Computed values

We ran r²SCAN+rVV10 on the etch step (*N)SiCl3 + Cl2(g) → *NCl + SiCl4(g) (Cl2 breaking the last Si-N back bond; once the site has reacted with 2 HCl) on β-Si3N4(0001) slab covered with 6.0 Cl/nm² and 6.0 NH/nm² (1.50 nm² cell) (remark: includes the strain of a crowded layer; one edge is a state of the slab's back) and found that its E_HOMO − E_vac of the slab before reaction is -6.51 eV, its slab conduction band minimum (CBM) including surface states, relative to vacuum, before reaction is -1.90 eV and its highest occupied energy level of the slab relative to vacuum after the reaction step and removal of any gaseous product is -6.34 eV.
We ran r²SCAN+rVV10 on the reaction OH* + NH3 → NH2* + H2O (surface group's replacement) on α-cristobalite SiO2(101) with a single-silanol surface concentration of 4.9 × 10¹⁴ cm⁻² (1.63 nm² cell) and found that its E_HOMO − E_vac of the slab before the reaction step is -8.31 eV, its lowest unoccupied orbital energy of the unreacted slab on the vacuum scale is -1.60 eV and its outward dipole moment of the cell at the transition state relative to the unreacted surface is 0.17 e Å.